DFT results

formula & symmetry & case & method & remark & result \\
\hline
L10 CuAu & #123 & - & r2SCAN & - & mean density of states in a window of roughly ±0.2 eV centred on E_F 0.287 states/eV per atom; average v_F 11.92 10⁵ m/s \\
rhombohedral Pt4GeTe5 & #166 & +2.4% biaxial strain in the (11-20) plane & PBEsol & - & mean density of states in a window of roughly ±0.2 eV centred on E_F 0.490 states/eV per atom; elastic strain energy 11.75 meV/atom; mean biaxial stress (tension positive) 3.456 GPa \\
hexagonal Zr8Y & #191 & - & MACE-MPA-0 (machine-learned potential) & without LO-TO splitting & highest optical phonon frequency at Γ 140 cm-1 \\
tetragonal ZrS & #129 & +3% biaxial strain in the (110) plane & HSE06 & - & mean density of states in a window of roughly ±0.2 eV centred on E_F 0.490 states/eV per atom \\